Calculated properties

According to HSE06-D3(BJ)//r²SCAN+rVV10, the reaction Ta-O-H* + SiH(NMe2)3 → Ta-O-SiH(NMe2)2* + HNMe2 (next cycle's ligand exchange; following O-H* + TaCl5 → O-TaCl4* + HCl and then O-TaCl4* + H2O → O-TaCl3(OH)* + HCl and then O-TaCl3(OH)* + H2O → O-TaCl2(OH)2* + HCl and then O-TaCl2(OH)2* + H2O → O-TaCl(OH)3* + HCl and then O-TaCl(OH)3* + H2O → O-Ta(OH)4* + HCl; the grafted Ta is bonded to one O and one OH of the surface) on (101) surface of α-cristobalite SiO$_{2}$ with 4.9 Q³ silanols per nm² (cell area 1.63 nm²) has a calculated HOMO–LUMO gap of the thin slab before reaction (including surface states) of 6.96 eV, a top of the slab's occupied states referenced to vacuum before the step of -8.42 eV, a pre-reaction slab LUMO (vs. vacuum) of -1.46 eV, a calculated post-reaction bandgap of the thin slab with surface states included and any volatile product desorbed of 4.54 eV, a position of the slab's highest filled level on the vacuum scale following the reaction and release of any volatile product of -5.80 eV and a position of the reacted slab's lowest empty electronic state relative to E$_{vac}$ after release of any product gas of -1.27 eV.

At the HSE06-D3(BJ)//r²SCAN+rVV10 level, the etch step (*N)2(*NH)Si(OCH3) + H2O(g) → (*N)2(*NH)Si(OH) + CH3OH(g) (H2O replacing OCH3) on NH$_{2}$/NH-terminated β-Si$_{3}$N$_{4}$(0001) (6.0 NH$_{2}$/nm², 6.0 NH/nm²) (cell area 1.50 nm²) shows a calculated HOMO–LUMO gap of the thin slab before the step, including surface states of 4.23 eV, a highest occupied orbital energy of the initial slab on the absolute vacuum scale of -4.88 eV, an E$_{LUMO}$ (slab, before reaction, vs. vacuum) of -0.65 eV, a calculated gap between the highest occupied and lowest unoccupied levels of the thin slab at the TS, including surface states of 4.22 eV, a calculated E$_{g}$ (thin slab with surface states, after the step, any gaseous product desorbed) of 4.35 eV and a highest occupied orbital energy ε$_{HOMO}$ of the slab relative to E$_{vac}$ (post-step, any volatile product removed) of -5.10 eV.

According to HSE06-D3(BJ)//r²SCAN+rVV10, the reaction O-H* + SiMeCl3 → O-SiMeCl2* + HCl (first ligand exchange) on hydroxylated monoclinic HfO2(-111), with 2.3 terminal OH and 2.3 bridging OH per nm² (1.31 nm² cell) has a calculated HOMO–LUMO gap of the thin slab before reaction (including surface states) of 5.93 eV, a top of the slab's occupied states referenced to vacuum before the step of -7.75 eV, a pre-reaction slab LUMO (vs. vacuum) of -1.82 eV, a calculated post-reaction bandgap of the thin slab with surface states included and any volatile product desorbed of 5.92 eV, a position of the slab's highest filled level on the vacuum scale following the reaction and release of any volatile product of -7.83 eV and a position of the reacted slab's lowest empty electronic state relative to E$_{vac}$ after release of any product gas of -1.91 eV.

At the HSE06-D3(BJ)//r²SCAN+rVV10 level, the etch step (*Ge)SiBr3 + HF(g) + H2O(g) → *GeH + H2O(g) + SiBr3F(g) (HF breaking the last Si-Ge back bond, with H2O as the proton's relay) on Ge(111), with one H on each top Ge atom (1.25 nm² cell) (remark: its k-points omit Γ, so the gap may be too wide) shows a calculated HOMO–LUMO gap of the thin slab before the step, including surface states of 1.82 eV, a highest occupied orbital energy of the initial slab on the absolute vacuum scale of -5.16 eV, an E$_{LUMO}$ (slab, before reaction, vs. vacuum) of -3.34 eV, a calculated E$_{g}$ (thin slab with surface states, after the step, any gaseous product desorbed) of 1.82 eV, a highest occupied orbital energy ε$_{HOMO}$ of the slab relative to E$_{vac}$ (post-step, any volatile product removed) of -4.86 eV and a bottom of the slab's unoccupied states relative to vacuum at the end of the step, with any evolved gas removed of -3.04 eV.

According to HSE06-D3(BJ)//r²SCAN+rVV10, the reaction O-GaMe2* + H2O → O-GaMe(OH)* + CH4 (co-reactant's ligand exchange; following O-H* + GaMe3 → O-GaMe2* + CH4; the grafted Ga is bonded to one O and one OH of the surface) on α-Al$_{2}$O$_{3}$(0001) hydroxylated to 15.3 bridging OH/nm² (cell area 1.37 nm²) has a calculated HOMO–LUMO gap of the thin slab before reaction (including surface states) of 5.69 eV, a top of the slab's occupied states referenced to vacuum before the step of -6.55 eV, a pre-reaction slab LUMO (vs. vacuum) of -0.87 eV, a calculated gap between the highest occupied and lowest unoccupied levels of the thin slab at the transition state (surface states included) of 5.39 eV, a calculated post-reaction bandgap of the thin slab with surface states included and any volatile product desorbed of 5.81 eV and a position of the slab's highest filled level on the vacuum scale following the reaction and release of any volatile product of -6.88 eV.

At the HSE06-D3(BJ)//r²SCAN+rVV10 level, the reaction CH3(g) + H* → CH4(g) (abstraction by a radical) at a surface Ge atom next to Si on Si(001)-(2×1):H (cell area 2.36 nm²) (remark: its k-points omit Γ, so the gap may be too wide) shows a calculated HOMO–LUMO gap of the thin slab before reaction (including surface states) of 2.42 eV, a top of the slab's occupied states referenced to vacuum before the step of -5.61 eV, a pre-reaction slab LUMO (vs. vacuum) of -3.20 eV, a calculated gap between the highest occupied and lowest unoccupied levels of the thin slab at the transition state (surface states included) of 2.41 eV, a calculated post-reaction bandgap of the thin slab with surface states included and any volatile product desorbed of 1.39 eV and a position of the slab's highest filled level on the vacuum scale following the reaction and release of any volatile product of -5.27 eV.

At the r²SCAN+rVV10 level, the etch step (*Si)2(*SiCl)SiCl + HCl(g) → (*Si)(*SiCl)SiCl2 + *SiH (HCl breaking the Si-Si back bond; doped with As; As in place of a subsurface Si, two bonds from the site) on chlorine-passivated Si(100)-2×1 surface with one chlorine atom on each dimer atom (cell area 1.18 nm²) (remark: a state is metallic, and so sensitive to the k-mesh; its k-points omit Γ, so the gap may be too wide) shows a calculated HOMO–LUMO gap of the thin slab before the step, including surface states of 0.00 eV.

At the r²SCAN+rVV10 level, the reaction H2Se(g) → SeH* + H* (dissociative adsorption; SeH goes to the Al atom and H to the As atom) at two bonded surface atoms (bare Al and bare As) on pristine (110) facet of AlAs (cell area 1.36 nm²) (remark: its k-points omit Γ, so the gap may be too wide) shows a calculated HOMO–LUMO gap of the thin slab before reaction (including surface states) of 1.85 eV, a calculated gap between the highest occupied and lowest unoccupied levels of the thin slab at the transition state (surface states included) of 1.91 eV and a calculated band gap of the thin slab with adsorbed products (surface states included) of 1.72 eV.

According to HSE06-D3(BJ)//r²SCAN+rVV10, the etch step SF6(g) → F (on 1 Ga) + SF5 (on 1 N) (SF6 breaking its S-F bond) on bare GaN(10-10) (0.99 nm² cell) has a calculated HOMO–LUMO gap of the thin slab before the step, including surface states of 2.82 eV, a highest occupied orbital energy of the initial slab on the absolute vacuum scale of -6.30 eV and an E$_{LUMO}$ (slab, before reaction, vs. vacuum) of -3.49 eV.